{"formula": "reaction NH3* + F* → NH2* + HF* on Ru(0001) precovered with 5.9 N per nm²", "case": "supercell area of 1.02 nm²", "xc": "harmonic transition-state theory on optB88-vdW//rev-vdW-DF2", "remark": "the same calculation in rev-vdW-DF2 missed its lab check on clean surfaces' barriers", "log10 of the forward rate constant in s⁻¹ (200 °C, per site at unit coverages)": -0.1, "log10 of the forward rate constant in s⁻¹ (300 °C, per site at unit coverages)": 2.2, "log10 of the forward rate constant in s⁻¹ (400 °C, per site at unit coverages)": 3.8, "log10 of the backward rate constant in s⁻¹ (300 °C, per site at unit coverages)": 8.5}
{"formula": "loss of one Cl atom from adsorbed MoOCl4 to the Mo(110) surface, leaving MoOCl3* and Cl*, at a C2H5 precoverage of 3.6 per nm²", "case": "supercell area of 1.12 nm²", "xc": "harmonic transition-state theory on r²SCAN+rVV10//rev-vdW-DF2", "remark": "the same calculation in rev-vdW-DF2 missed its lab check on clean surfaces' barriers; the layer rearranges into a higher form than its reference, and a lower one may exist; an adsorbed state may be short-lived; it may split as it lands; may be too fast, as any rise to the separated fragments isn't counted", "log10 of the forward rate constant in s⁻¹ (200 °C)": 10.8, "log10 of the forward rate constant in s⁻¹ (300 °C)": 11.1, "log10 of the forward rate constant in s⁻¹ (400 °C)": 11.4}